DFT results

InGaZnO4 in the amorphous phase, O atom (bonded to 2 In, 1 Ga and 1 Zn; 3.70 Å from the defect) at interstitial H (charge +1; as a hydroxyl; nearest metals Zn at 2.5 Å, Zn at 2.5 Å, In at 2.6 Å, In at 2.8 Å and In at 3.1 Å) | HSE06 on r2SCAN geometries (remark: such values missed their lab check; a learned potential made the glass; includes a lasting rearrangement of the glass) | ¹⁷O quadrupole coupling constant (C_Q): 1.82 MHz